Computed values

PBEsol on HSE06 geometries run on hexagonal GaN, vacancy–Sn complex (VGa–SnGa), charge +1, spin 3/2, about Cs symmetry (remark: the ground state is unsure) finished: net spin on all the Ga atoms = 0.02 electrons, net spin on all the N atoms = 2.98 electrons, net spin on all the Sn atoms = 0.00 electrons